compound & case & functional & remark & result \\
\hline
TaI$_{5}$ + Al(N(CH$_{3}$)$_{2}$)3 → Ta(N(CH$_{3}$)$_{2}$)I4 + Al(N(CH$_{3}$)$_{2}$)2I (ligand exchange, gas phase) & - & PW6B95-D3(BJ)//ωB97X-D3(BJ) & not checked against measurements; one step's saddle wasn't found in DFT & enthalpy change at 298 K from the separated reactants to the singlet activated complex of step 2 of 2 -86.5 kJ mol⁻¹ \\
gas-phase silylation Rh(acac)(cod) + SiH$_{2}$Cl$_{2}$ → Rh(SiHCl$_{2}$)(cod) + Hacac & Hacac: acetylacetone (enol), acac: acetylacetonate, cod: 1,5-cyclooctadiene & r2SCAN-D4//ωB97X-D3(BJ) & not checked against measurements & enthalpy change at 298 K from the separated reactants to the singlet activated complex of step 1 of 2 2.9 kJ mol⁻¹ \\
the gas-phase silylation Ir(cod)Cp + SiH4 → Ir(SiH3)(cod) + CpH & cod: 1,5-cyclooctadiene & r2SCAN-D4//ωB97X-D3(BJ) & not checked against measurements; a lower saddle may exist & enthalpy change at 298 K from the separated reactants to the singlet activated complex of step 1 of 2 89.5 kJ mol⁻¹ \\
gas-phase ligand exchange Ru(acac)2(CO)2 + BH3 → RuH(acac)(CO)2 + BH2OC(CH3)(CHC(CH3)(O)) & acac: acetylacetonate & ωB97M-V//ωB97X-D3(BJ) & not checked against measurements & enthalpy change at 298 K from the separated reactants to the singlet activated complex of step 2 of 2 -57.3 kJ mol⁻¹ \\
the gas-phase ligand exchange Sc(Me-amd)Cp2 + SiH3N(CH3)2 → Sc(N(CH3)2)Cp2 + SiH3N(C(CH3)(NCH3))(CH3) & Me-amd: N,N'-dimethylacetamidinate & r2SCAN-D4//ωB97X-D3(BJ) & not checked against measurements & enthalpy change at 298 K from the separated reactants to the singlet activated complex of step 2 of 2 65.2 kJ mol⁻¹ \\
the gas-phase ligand exchange HfCl4 + BBr3 → HfBrCl3 + BBr2Cl & - & CCSD(T)//ωB97X-D3(BJ) & not checked against measurements; its basis overbinds saddles with such heavy atoms, so the barrier is probably too low & enthalpy change at 298 K from the separated reactants to the singlet activated complex of step 2 of 2 -3.2 kJ mol⁻¹ \\
gas-phase ligand exchange SiH2I2 + Al(N(CH3)2)3 → SiHI2N(CH3)2 + AlH(N(CH3)2)2 & - & ωB97M-V//ωB97X-D3(BJ) & not checked against measurements; the saddle lies below the separated products; part of the path wasn't followed, so the barrier may be higher; a far lower saddle may exist & enthalpy of the singlet transition state relative to the separated reactants at 298 K -8.3 kJ mol⁻¹ \\
the gas-phase ligand exchange NbI5 + Al(C2H5)3 → Nb(C2H5)I4 + Al(C2H5)2I & - & PW6B95-D3(BJ)//ωB97X-D3(BJ) & not checked against measurements; one step's saddle wasn't found in DFT & enthalpy change at 298 K from the separated reactants to the singlet activated complex of step 1 of 2 -40.8 kJ mol⁻¹ \\
ligand exchange Mo(N(CH$_{3}$)$_{2}$)4 + SiH$_{2}$I$_{2}$ → Mo(N(CH$_{3}$)$_{2}$)3I + SiH$_{2}$IN(CH$_{3}$)$_{2}$ in the gas phase & - & PBE0-D3(BJ)//ωB97X-D3(BJ) & not checked against measurements; part of the path wasn't followed, so the barrier may be higher; one step's saddle wasn't found in DFT & enthalpy change at 298 K from the separated reactants to the singlet activated complex of step 2 of 2 10.5 kJ mol⁻¹ \\
the gas-phase ligand exchange Sc(Me-amd)3 + BH3 → ScH(Me-amd)2 + BH2N(C(CH3)(NCH3))(CH3) & Me-amd: N,N'-dimethylacetamidinate & r2SCAN-D4//ωB97X-D3(BJ) & not checked against measurements; a lower saddle may exist & enthalpy change at 298 K from the separated reactants to the singlet activated complex of step 1 of 2 -10.0 kJ mol⁻¹ \\
gas-phase ligand exchange Ta((CH3)3CN)(N(CH3)2)3 + BH3 → TaH((CH3)3CN)(N(CH3)2)2 + BH2N(CH3)2 & - & r2SCAN-D4//ωB97X-D3(BJ) & not checked against measurements & enthalpy change at 298 K from the separated reactants to the singlet activated complex of step 2 of 2 -84.4 kJ mol⁻¹ \\
gas-phase ligand exchange MoO2(acac)2 + AlCl3 → MoO2(acac)Cl + Al(acac)Cl2 & acac: acetylacetonate & ωB97M-V//ωB97X-D3(BJ) & not checked against measurements; part of the path wasn't followed, so the barrier may be higher & enthalpy of the singlet transition state relative to the separated reactants at 298 K -92.5 kJ mol⁻¹ \\
the gas-phase ligand exchange Cu(acac)2 + Al(C2H5)3 → Cu(C2H5)(acac) + Al(C2H5)2(acac) & acac: acetylacetonate & PBE0-D3(BJ)//ωB97X-D3(BJ) & not checked against measurements; a far lower saddle may exist & transition-state enthalpy at 298 K relative to the separated reactants, doublet path, step 1 of 2 -17.3 kJ mol⁻¹ \\
homogeneous gas reaction in which WBr5 and TiCl4 swap ligands to yield WBr4Cl and TiBrCl3 & - & r2SCAN-D4//ωB97X-D3(BJ) & not checked against measurements; strong spin-orbit coupling is left out & transition-state enthalpy at 298 K relative to the separated reactants, doublet path, step 1 of 2 -2.2 kJ mol⁻¹ \\
gas-phase reaction CoCp(CO)2 + Si(OCH3)(OSiH3)3 → Co(CH3O)(CO)2 + Si(OSiH3)3(cyclo[CHCHCHCHCH]) & second reactant: a molecular model of a methoxy group; surface modeled: silica & r2SCAN-D4//ωB97X-D3(BJ) & not checked against measurements & enthalpy change at 298 K from the separated reactants to the singlet activated complex of step 2 of 2 235.7 kJ mol⁻¹ \\
addition Ta((CH$_{3}$)$_{3}$CN)(N(CH$_{3}$)$_{2}$)3(g) + BCl$_{3}$(g) → Ta(BCl$_{2}$NC(CH$_{3}$)$_{3}$)(N(CH$_{3}$)$_{2}$)3Cl(g) & - & PW6B95-D3(BJ)//ωB97X-D3(BJ) & not checked against measurements; a lower saddle may exist & enthalpy change at 298 K from the separated reactants to the singlet activated complex of step 1 of 2 -9.3 kJ mol⁻¹ \\
gas-phase silylation reaction Hf(N(CH$_{3}$)$_{2}$)4 + SiH$_{2}$Cl$_{2}$ → Hf(N(CH$_{3}$)$_{2}$)3(SiHCl$_{2}$) + HN(CH$_{3}$)$_{2}$ & - & r2SCAN-D4//ωB97X-D3(BJ) & not checked against measurements; part of the path wasn't followed, so the barrier may be higher & enthalpy change at 298 K from the separated reactants to the singlet activated complex of step 1 of 2 52.5 kJ mol⁻¹ \\
formation of SiCl(CH$_{3}$)$_{2}$(N(CH$_{3}$)$_{2}$) and Si(CH$_{3}$)$_{4}$ by gas-phase ligand metathesis of Si(CH$_{3}$)$_{3}$(N(CH$_{3}$)$_{2}$) with SiCl(CH$_{3}$)$_{3}$ & - & ωB97M-V//ωB97X-D3(BJ) & not checked against measurements & enthalpy change at 298 K from the separated reactants to the singlet activated complex of step 2 of 2 201.5 kJ mol⁻¹ \\
vapor-phase conversion of RuOF$_{4}$ and Al(CH$_{3}$)$_{2}$Cl into RuOClF$_{3}$ and Al(CH$_{3}$)$_{2}$F by exchange of ligands & - & PW6B95-D3(BJ)//ωB97X-D3(BJ) & not checked against measurements & enthalpy change at 298 K from the separated reactants to the singlet activated complex of step 1 of 2 -43.5 kJ mol⁻¹ \\
the gas-phase ligand exchange Cu(dmap)2 + AlH(CH3)2 → CuH(dmap) + Al(dmap)(CH3)2 & dmap: 1-dimethylamino-2-propoxide & r2SCAN-D4//ωB97X-D3(BJ) & not checked against measurements & transition-state enthalpy at 298 K relative to the separated reactants, doublet path, step 2 of 2 -112.5 kJ mol⁻¹ \\
the gas-phase silylation Pt(CH3)2(cod) + SiH2Cl2 → Pt(SiHCl2)(CH3)(cod) + CH4 & cod: 1,5-cyclooctadiene & r2SCAN-D4//ωB97X-D3(BJ) & not checked against measurements & enthalpy change at 298 K from the separated reactants to the singlet activated complex of step 1 of 2 45.7 kJ mol⁻¹ \\
gas-phase conversion of Nb(OH)3Cl2 to Nb(OH)4Cl via protonolysis by H2O with release of HCl & - & r2SCAN-D4//ωB97X-D3(BJ) & the same calculation in ωB97M-V missed its lab check on activation energies; DFT didn't confirm the whole path & enthalpy change at 298 K from the separated reactants to the singlet activated complex of step 1 of 2 -9.1 kJ mol⁻¹ \\
vapor-phase conversion of Mo(CH$_{3}$)$_{3}$F$_{3}$ and Al(CH$_{3}$)$_{3}$ into Mo(CH$_{3}$)$_{4}$F$_{2}$ and Al(CH$_{3}$)$_{2}$F by exchange of ligands & - & ωB97M-V//ωB97X-D3(BJ) & not checked against measurements & enthalpy change at 298 K from the separated reactants to the singlet activated complex of step 2 of 2 -88.2 kJ mol⁻¹ \\
gas-phase protolytic release of cyclopentadiene from CpTa(CO)4 by HI, leaving TaI(CO)$_{4}$ & - & PW6B95-D3(BJ)//ωB97X-D3(BJ) & the same calculation in ωB97M-V missed its lab check on activation energies; DFT didn't confirm the whole path; part of the path wasn't followed, so the barrier may be higher & enthalpy of the singlet transition state relative to the separated reactants at 298 K 127.0 kJ mol⁻¹ \\
gas-phase proton-transfer reaction Ta(NH$_{2}$)I$_{4}$ + NH$_{3}$ → Ta(NH$_{2}$)$_{2}$I$_{3}$ + HI & - & PBE0-D3(BJ)//ωB97X-D3(BJ) & the same calculation in ωB97M-V missed its lab check on activation energies & enthalpy change at 298 K from the separated reactants to the singlet activated complex of step 2 of 2 9.5 kJ mol⁻¹ \\
vapor-phase conversion of Mo(CH$_{3}$)Cl$_{4}$ and Al(CH$_{3}$)$_{3}$ into Mo(CH$_{3}$)$_{2}$Cl$_{3}$ and Al(CH$_{3}$)$_{2}$Cl by exchange of ligands & - & r2SCAN-D4//ωB97X-D3(BJ) & not checked against measurements & transition-state enthalpy at 298 K relative to the separated reactants, doublet path, step 2 of 2 -63.3 kJ mol⁻¹ \\
gas-phase ligand-exchange reaction Hf(CH$_{3}$O)$_{4}$ + SiH$_{3}$N(CH$_{3}$)$_{2}$ → Hf(N(CH$_{3}$)$_{2}$)(CH$_{3}$O)$_{3}$ + SiH$_{3}$OCH$_{3}$ & - & PW6B95-D3(BJ)//ωB97X-D3(BJ) & not checked against measurements; the saddle lies below the separated products; part of the path wasn't followed, so the barrier may be higher & enthalpy of the singlet transition state relative to the separated reactants at 298 K 20.1 kJ mol⁻¹ \\
gas-phase ligand exchange Rh(EtCp)(chd) + AlH3 → RhH(chd) + AlH2(EtCp) & chd: 1,3-cyclohexadiene & r2SCAN-D4//ωB97X-D3(BJ) & not checked against measurements & enthalpy change at 298 K from the separated reactants to the singlet activated complex of step 1 of 2 -0.4 kJ mol⁻¹ \\
gas-phase addition reaction of MoOCl$_{3}$ with BCl$_{3}$ giving Mo(BCl$_{2}$O)Cl$_{4}$ & - & PW6B95-D3(BJ)//ωB97X-D3(BJ) & not checked against measurements & transition-state enthalpy at 298 K relative to the separated reactants, doublet path, step 1 of 2 -0.8 kJ mol⁻¹ \\
gas-phase silylation Ta((CH$_{3}$)$_{3}$CN)(N(CH$_{3}$)$_{2}$)3 + SiHCl$_{3}$ → Ta((CH$_{3}$)$_{3}$CN)(N(CH$_{3}$)$_{2}$)2(SiCl$_{3}$) + HN(CH$_{3}$)$_{2}$ & - & ωB97M-V//ωB97X-D3(BJ) & not checked against measurements; one step's saddle wasn't found in DFT & enthalpy change at 298 K from the separated reactants to the singlet activated complex of step 1 of 2 58.0 kJ mol⁻¹ \\
the gas-phase ligand exchange PtF6 + BCl3 → PtClF5 + BCl2F & - & r2SCAN-D4//ωB97X-D3(BJ) & not checked against measurements; strong spin-orbit coupling is left out & relative enthalpy of the triplet transition state for step 2 of 2 at 298 K (separated reactants = 0) 2.2 kJ mol⁻¹ \\
homogeneous gas reaction in which InF3 and SiCl4 swap ligands to yield InClF2 and SiCl3F & - & CCSD(T)//ωB97X-D3(BJ) & not checked against measurements; part of the path wasn't followed, so the barrier may be higher; its basis overbinds saddles with such heavy atoms, so the barrier is probably too low & enthalpy of the singlet transition state relative to the separated reactants at 298 K -23.7 kJ mol⁻¹ \\